compound	space group	case	theory	remark	result
substitutional B on the Ta site in amorphous Ta36Si14N50	-	mean of the per-site values	PBEsol on r2SCAN geometries	not checked against measurements; a learned potential made the glass; some hops differ from the host atom's; only 1 site gave a value; sites were chosen for an easy hop of the host's atom	binding energy to a neighbouring Ta vacancy (positive if they attract) -0.02 eV; activation energy of the vacancy hop relative to Ta's own (barrier difference less binding) -0.29 eV
α-quartz SiO2(0001) with 9.7 geminal silanols per nm²	-	etch step (*O)2SiCl2 + Cl2(g) → (*O)SiCl3 + *OCl (Cl2 breaking the Si-O back bond), 1.44 nm² cell	r2SCAN+rVV10	this method missed its lab check on barriers; a lower path may exist	activation barrier (from the adsorbed state) 2.63 eV; transition-state energy (relative to the separated reactants) 2.32 eV; reverse barrier 0.26 eV; overall barrier (largest rise from any state to a later one) 2.63 eV
an adlayer of dmpd on Ru(10-11)	-	1.59 nm² cell, dmpd: 2,4-dimethylpentadienyl	optB88-vdW//rev-vdW-DF2	not checked against measurements; a forced packing, past saturation	mean formation energy per adsorbate (3.2 per nm², against CH4(g) and H2(g)) 5.23 eV; mean formation energy per adsorbate (3.8 per nm², against CH4(g) and H2(g)) 5.89 eV
gas-phase dissociative ionization e⁻ + CoCl2(tmeda) → CoCl2⁺ + tmeda + 2 e⁻	-	tmeda: tetramethylethylenediamine	r2SCAN-D4//ωB97X-D3(BJ)	not checked against measurements	thermochemical threshold energy at 0 K 12.19 eV
Ag⁺ + O2CH + 2e⁻ product channel in the electron ionization of gas-phase Ag(O2CH)	-	-	CCSD(T)//ωB97X-D3(BJ)	not checked against measurements	thermochemical threshold energy at 0 K 10.79 eV
single adatom of Cu on Ta(110) with one quarter of its top-layer sites taken by Ge	-	-	RPBE	the same calculation in r2SCAN+rVV10 missed its lab check on metal adatoms; the clean slab's structure differs between functionals; the added element's arrangement is assumed	adsorption energy from the free atom (negative if bound) -3.015 eV
Ru(C6H6) + Si2H6 → Ru(C6H6)(SiH3)2 (gas phase, oxidative addition)	-	-	PW6B95-D3(BJ)//ωB97X-D3(BJ) (ωB97X-V for some structures)	the same calculation in ωB97M-V missed its lab check on transition metals' reaction enthalpies; a species has a lower, rearranged form; the bond is only partly broken in the product; a species is a high-lying triplet, not what would really form	reaction enthalpy at 298 K -152.3 kJ/mol
bare TiN(100)	-	reaction MoOCl4 → MoOCl3* + Cl* at a full inhibitor layer of aniline (bound by aniline → C6H6N* + ½ H2; 4.5 per nm²), 1.78 nm² cell	optB88-vdW//r2SCAN+rVV10	not checked against measurements; an unconfirmed saddle; its electronic state is in doubt; the adsorbed precursor is ionized, so this holds only at about one per cell; the top may be a constrained point on the way into the layer	activation barrier (from the adsorbed state) 1.04 eV
gas-phase reaction Ir(allyl)(chd) + NH3 → Ir(NH2)(chd) + propene	-	chd: 1,3-cyclohexadiene	transition-state theory on CCSD(T)//PBE0-D3(BJ)	not checked against measurements; the barrier from the reactants' complex may be much higher	log10 of the rate per molecule in s⁻¹ under 100 Pa of the co-reactant (200 °C) -5.7; log10 of the rate per molecule in s⁻¹ under 100 Pa of the co-reactant (300 °C) -4.4; log10 of the rate per molecule in s⁻¹ under 100 Pa of the co-reactant (400 °C) -3.4
reaction GaCl3(C2H4)(g) + e⁻ → GaCl2(C2H4)⁻(g, weakly bound fragment complex) + Cl(g)	-	-	CCSD(T)//ωB97X-D3(BJ)	not checked against measurements	thermochemical threshold energy at 0 K 1.33 eV
Ga substituting for one Si atom at a depth of 1.9 Å in Si-terminated PtSi(011)	-	c > a > b cell setting	BEEF-vdW on rescaled rev-vdW-DF2 geometries	the same calculation in rev-vdW-DF2 missed its lab check on pure metals	substitution energy (Ga taken from gaseous GaH3 minus 3/2 H2, Si returned to solid Si) -1.37 eV; segregation energy (from the like site 5.1 Å deep, negative if this site is favored) 0.23 eV
IGZO (ZnInGaO4)	R3m, #160	substitutional Si on the In site (Si_In), ordered host, 1×10²⁰ defects per cm³ in charge state +1, excluding free-carrier scattering	HSE06 (partly with r2SCAN force constants) + T-matrix and Boltzmann transport	the same calculation in r2SCAN missed its lab check on dopants that give free carriers; the defect's scattering is probably a little low; the real, disordered material conducts heat much less well	mean phonon-defect scattering rate from the force-constant change alone (0.5 THz) 0.0051 ns⁻¹; mean phonon-defect scattering rate from the force-constant change alone (1 THz) 0.085 ns⁻¹; mean phonon-defect scattering rate from the force-constant change alone (1.5 THz) 0.49 ns⁻¹; mean phonon-defect scattering rate from the force-constant change alone (2 THz) 1.6 ns⁻¹; mean phonon-defect scattering rate from the force-constant change alone (3 THz) 49 ns⁻¹; mean phonon-defect scattering rate from the force-constant change alone (4 THz) 60 ns⁻¹
ring fragment cyclo[CCCCHCHCH] adsorbed on the Al-terminated Al3Ti(110) facet	-	-	rev-vdW-DF2	this method missed its lab check	formation energy (against CH4(g) and H2(g)) 7.57 eV
Si27C18O45H54 model of porous organosilicate glass (SiCOH) with two methyls for every three silicon atoms	-	one HF molecule	transition-state theory on r2SCAN+rVV10	not checked against measurements; the glass is a bond-switching model; may hold only below about 10^4 Pa; uncertain by an order of magnitude or more; a real film may be far more permeable; in some cells the top is approximate, as no saddle converged, or a lower path may be missing, or one of the path's saddles is unconfirmed, so the barrier may be too low	log10 of the permeability in mol/(m s Pa) (dilute gas, 25 °C, median over 5 cells) -10.0
amorphous Al2O3 with 7.2 OH per 100 Å² of surface	-	MoO2Cl2 adsorbed on a full inhibitor layer of hexamethyldisilazane (bound by SiMe3(NHSiMe3) + H* → SiC3H9* + SiC3H11N; 2.7 per nm²), lateral cell area 1.11 nm², under 10 Pa of gas	transition-state theory on optB88-vdW//r2SCAN+rVV10	not checked against measurements; one patch of a glass that a learned potential made; the slab has a lower form; with estimated vibrations	log10 of the equilibrium fractional coverage by the intact molecule, ignoring reactions (400 °C) -9.4
atomic H on Si-precovered Ir(111) (15.5 Si/nm²)	-	in-plane cell area 1.61 nm²	optB88-vdW//rev-vdW-DF2	the same calculation in rev-vdW-DF2 missed its lab check on clean surfaces; the clean surface's cell may differ in width	change in adsorption energy from the clean surface (positive if weaker) 0.45 eV
Mo(110) with one threefold-site O atom per two top-layer Mo atoms (2×1 periodicity)	-	O atom (bonded to C and Hf, and to 2 Mo of the surface) of intact adsorbed Hf(OMe)4, 0.89 nm⁻² coverage	r2SCAN ΔSCF on r2SCAN+rVV10 geometries	not checked against measurements	core-level O 1s binding-energy shift (relative to O bonded to C and Hf in gaseous Hf(OMe)4, after adding the adsorbate-free surface's work function) -0.33 eV; initial-state part of the O 1s shift (relative to O bonded to C and Hf in gaseous Hf(OMe)4, after adding the adsorbate-free surface's work function) 2.30 eV; final-state (screening) part of the O 1s shift (relative to O bonded to C and Hf in gaseous Hf(OMe)4, after adding the adsorbate-free surface's work function) -2.63 eV
MgF2(110)	-	reaction Mg* + 2 F* + 2 HCl(g) → Mg vacancy + MgCl2(g) + 2 HF(g) at a top Mg atom (originally bonded to 5 F), 1.58 nm² cell	ωB97M-V//r2SCAN+rVV10	r2SCAN+rVV10 missed its lab check on which materials etch	overall reaction energy per atom removed 5.54 eV
monoclinic ZrO2, space group P21/c, doped with barium (6.25% of cation sites) and containing 3.12% compensating oxygen vacancies	-	coherent with the (001) plane of the polar phase at -2% biaxial strain, in its own most stable orientation, one SQS supercell (Zr30Ba2O62)	r2SCAN+rVV10	not checked against measurements	mean static permittivity (at fixed strain) 19.4; static permittivity normal to the film (at fixed strain, with its long axis along the film's normal and its twofold axis in the film's plane) 17.4; mean optical permittivity 4.89; lowest principal static permittivity (at fixed strain) 16.7; middle principal static permittivity (at fixed strain) 20.5; highest principal static permittivity (at fixed strain) 21.1
fcc Rh(100) with one adsorbed F atom per cell	-	116 Å² surface cell	r2SCAN + Boltzmann transport	this method missed its lab check	diffuseness 1 - p of electron scattering (share of drift momentum lost, 0 if specular) 0.512; added resistivity times thickness per surface of a thick film 3.41 μΩ cm nm; diffuse-scattering cross-section per defect 11.8 Å²; rise in resistivity times thickness over the clean surface's, scaled to one defect per nm² 0.79 μΩ cm nm
unsupported 6-cation-layer (001) slab cleaved from ferroelectric o-HfO2 (Pca21)	-	polar axis along c, 2 H2O adsorbed on each surface and 1 H⁺ transferred from the positive to the negative surface per 26 Å² cell	HSE06 on r2SCAN+rVV10 geometries	not checked against measurements; sensitive to the arrangement of H; the k-mesh can miss a band edge	electron affinity (from the bulk band edge, polarization's positive face) 0.70 eV; electron affinity (from the bulk band edge, polarization's negative face) -0.18 eV
the reaction AlClI3* → AlI3* + Cl* on Al/Rh-terminated RhAl(110)	-	-	harmonic transition-state theory on RPBE//rev-vdW-DF2	only an estimate, as no saddle converged; further bonds break past the saddle	log10 of the forward rate constant in s⁻¹ (200 °C) 3.4; log10 of the forward rate constant in s⁻¹ (300 °C) 5.1; log10 of the forward rate constant in s⁻¹ (400 °C) 6.3; log10 of the backward rate constant in s⁻¹ (300 °C, per site at unit coverages) 3.2
RuH2(PF3)2(ads) on RuAl(100) with Al termination and a precoverage of 7.4 Al/nm²	-	in-plane cell area 1.07 nm²	rev-vdW-DF2	this method missed its lab check on clean surfaces; an adsorbed state may be short-lived	change in adsorption energy from the clean surface (positive if weaker) 0.47 eV
(2×1) reconstruction of clean Si(001)	-	band of the Si-H stretch of SiH3 bonded to Si (the lower in wavenumber of 2 such; one mode per cell) at the reacting site after the step Si2H6(g) → Si2H5* + H* (at the two atoms of one dimer (bare Si and bare C)), in-plane cell area of 2.4 nm²	rev-vdW-DF2	not checked against measurements; the product may have lower forms	infrared intensity (per cell, field normal to the surface) 17 km/mol